| Crystal | Space group | Functional | Volume [Å³ per atom] |
|---|---|---|---|
| CdBeZn<sub>2</sub>O<sub>4</sub> | I-42m, tetragonal | PBE0 | 11.1 |
| Au<sub>3</sub>Pt | I4/mmm, tetragonal | PET-MAD-S 1.6 (machine-learned potential) | 17.2 |
| TiCuAl<sub>4</sub> | I4/mmm, tetragonal | PBEsol | 18.2 |
| CoAl<sub>3</sub> | Cmcm, orthorhombic | r2SCAN | 13.4 |